DFT results

| Compound | Symmetry | Case | Functional | Lattice contribution to the c-axis thermal conductivity at 300 K from Boltzmann transport theory at the r2SCAN level [W m-1 K-1] |
|---|---|---|---|---|
| KCdAs | P4/nmm | temperature: 300 | r2SCAN meta-GGA | 0.99 |